HSE06 gives a C dangling bond (backed by three Si, a C adatom over a second-layer C) with N in place of the C near the interface of SiO2 on the polar faces of 4H-SiC (0.4 Å into the amorphous SiO2 from interface 1, the Si face, (0001), of 4H-SiC against SiO2) (remark: one site in one model; one charge is only metastable; includes a wider rearrangement of the stack; this method missed its lab check) a (-1/-2) charge transition level above the VBM of 4H-SiC of 3.22 eV.
TASK gives an O vacancy near the Al₂O₃/4H-SiC(0001) interface (5.4 Å into the amorphous Al2O3 from interface 1, the Si face, (0001), of 4H-SiC against Al2O3, at a site bonded to 3 Al) (remark: one site in one model; a metastable level in HSE06; includes a wider rearrangement of the stack; a lower structure may be missing; the same calculation in HSE06 missed its lab check) a (+2/+1) charge transition level above the VBM of 4H-SiC of 0.50 eV.